Calculated properties

1. monoclinic BiLaNa2Te4 (#10), neutral La-on-Na antisite (La_Na) (site 2 of 2), 32-atom supercell: HSE calculated largest spacing between adjacent energy levels near the Fermi level 1.825 eV
2. monoclinic Zr3HfS6Se2 (#10), substitutional Te on the Se site (Te_Se), 25% Te-doped: HISS+SOC calculated largest spacing between adjacent energy levels near the Fermi level 0.959 eV, calculated gap between the highest occupied and lowest unoccupied levels 0.959 eV
3. CoC4N2H8O4 (C2/m): HSE06+D3(BJ) calculated largest spacing between adjacent energy levels near the Fermi level 3.414 eV, calculated gap between the highest occupied and lowest unoccupied levels 3.414 eV, maximum local spin moment 2.708 Bohr magnetons
4. MgP2 (P43212), Ca substituting for Mg, 1 in 16: HSE calculated largest spacing between adjacent energy levels near the Fermi level 2.016 eV, calculated gap between the highest occupied and lowest unoccupied levels 2.016 eV